Simulation summary

Calculations on P63/mmc Be(0001) on Pm-3m SrZrO3(100) with r2SCAN+rVV10 (remark: this method failed a lab check: work of separation) yield a work per unit area to separate the interface into two free surfaces of 1.23 J/m2.
Calculations on the AlN/Al0.3125Ga0.6875N heterojunction on Al0.25Ga0.75N(0001) with HSE06 + spin-orbit coupling (remark: this method failed a lab check: barrier for holes) yield a VBO (AlN − Al0.3125Ga0.6875N) of -0.327 eV.
Calculations on a MoS2/ZrNCl heterobilayer with r2SCAN+rVV10 yield an interfacial binding energy (Eb) of 14.7 meV Å⁻², an interfacial distance of 3.40 Å and an interface dipole energy of 0.0778 eV.
With a dielectric-dependent hybrid + spin-orbit coupling, we obtain for the SrSnO3/PbZr0.75Ti0.25O3 heterojunction on CaZrO3(001) (remark: this method failed a lab check: barrier for electrons) a CBO (PbZr0.75Ti0.25O3 − SrSnO3) of 0.131 eV.
Calculations on a hexagonal Hf(10-10)/orthorhombic Ag2BaSnS4(001) junction, coincidence cell 2 with r2SCAN+rVV10 (remark: this method failed a lab check: work of separation) yield a work per unit area to separate the interface into two free surfaces of 2.88 J/m2.
Calculations on ZrSi2 on BeTe(110) with r²SCAN yield an interfacial energy of 0.719 J/m2.
With r²SCAN, we obtain for Lu3Zr on amorphous ZrO2 (remark: a learned potential made the glass; this method failed a lab check: effective work function on HfO₂) a metal gate effective work function of 3.54 eV.
With r2SCAN+rVV10, we obtain for a tetragonal Mo2N(001)/rhombohedral Ba3V2O8(0001) junction (remark: this method failed a lab check: work of separation) a work per unit area to separate the interface into two free surfaces of 0.544 J/m2.
Calculations on a tetragonal MoO2(100)/orthorhombic NdScO3(001) junction with r2SCAN+rVV10 (remark: this method failed a lab check: work of separation) yield a work per unit area to separate the interface into two free surfaces of 1.28 J/m2.
With r2SCAN+rVV10, we obtain for R-3m Sb(0001) on Fm-3m YPo(100) a work per unit area to separate the interface into two free surfaces of 0.512 J/m2, a shortest distance across the interface of 3.05 Å and a work function difference (Sb minus YPo) of 1.02 eV.
With r2SCAN+rVV10, we obtain for a cubic Th(111)/rhombohedral Bi2Te2Se(0001) junction (remark: this method failed a lab check: work of separation) a work per unit area to separate the interface into two free surfaces of 1.30 J/m2.
With r2SCAN+rVV10, we obtain for a hexagonal TaB2(10-11)/orthorhombic RuGa2(111) junction, coincidence cell 2 (remark: this method failed a lab check: work of separation) a work per unit area to separate the interface into two free surfaces of 2.23 J/m2.
With r²SCAN, we obtain for cubic Cu2 Hf1 In1 in Fm-3m a formation energy from the elements of -0.21 eV atom⁻¹.
Calculations on a film of cubic NaF(100) on tetragonal Zr3GeO8(001) with r2SCAN+rVV10 with HSE06 band edges yield a VBO (NaF − Zr3GeO8) of -1.45 eV and a CBO (NaF − Zr3GeO8) of 1.67 eV.
With r2SCAN+rVV10, we obtain for a tetragonal Ti5Te4(110)/trigonal CaZn2As2(0001) junction (remark: this method failed a lab check: work of separation) a work per unit area to separate the interface into two free surfaces of 0.693 J/m2.
Calculations on P63/mmc C(0001) on Cmce P(010) with r2SCAN+rVV10 with HSE06 band edges (remark: this method failed a lab check: a barrier's change between two metals on one substrate) yield an n-type Schottky barrier height of 0.300 eV and a p-type Schottky barrier height of 0.0929 eV.
With r2SCAN+rVV10, we obtain for R-3m BaGeF6(01-12) on Pna21 BeSiN2(010) a work per unit area to separate the interface into two free surfaces of 0.812 J/m2, a shortest distance across the interface of 1.76 Å and an interface dipole potential of -1.36 eV.
Calculations on the β-Al1.25Ga0.75O3/β-Al1.5Ga0.5O3 heterojunction on β-Al1.5Ga0.5O3(001) with a dielectric-dependent hybrid + spin-orbit coupling yield a CBO (β-Al1.5Ga0.5O3 − β-Al1.25Ga0.75O3) of 0.195 eV, a calculated bandgap of β-Al1.25Ga0.75O3 of 6.75 eV and a calculated bandgap of β-Al1.5Ga0.5O3 of 7.04 eV.
Calculations on a cubic SrMg(100)/tetragonal FePt(001) junction with r2SCAN+rVV10 yield a work per unit area to separate the interface into two free surfaces of 3.42 J/m2, a shortest distance across the interface of 2.52 Å and a work function difference (SrMg minus FePt) of -1.70 eV.
With r2SCAN+rVV10 with HSE06 band edges, we obtain for Fm-3m KI(100) on P2/c InTaO4(010) a VBO (KI − InTaO4) of 0.870 eV and a CBO (KI − InTaO4) of 0.222 eV.
Calculations on a film of monoclinic As2Te3(100) on tetragonal Ag2BaGeS4(110) with r2SCAN+rVV10 with HSE06 band edges yield a VBO (As2Te3 − Ag2BaGeS4) of -0.443 eV and a CBO (As2Te3 − Ag2BaGeS4) of -1.40 eV.
With r2SCAN+rVV10 with HSE06 band edges, we obtain for P42/nmc ZrO2(001) on Fm-3m PbS(100) a VBO (ZrO2 − PbS) of -3.78 eV and a CBO (ZrO2 − PbS) of 1.47 eV.
With r2SCAN+rVV10, we obtain for P42/mnm GeO2(110) on Pbcn Rh2S3(100) a work per unit area to separate the interface into two free surfaces of 0.899 J/m2, a shortest distance across the interface of 1.65 Å and an interface dipole potential of 0.799 eV.
Calculations on an orthorhombic Cu2ZnSiS4(010)/rhombohedral Bi2Se3(0001) junction with r2SCAN+rVV10 yield a work per unit area to separate the interface into two free surfaces of 0.275 J/m2, a shortest distance across the interface of 3.35 Å and an interface dipole potential of -0.0367 eV.